the reaction NH3* + Br* → NH2* + HBr* on Mo(321) by RPBE//rev-vdW-DF2 (remark: not checked against measurements) -> Δ_rE for separately adsorbed species 1.54 eV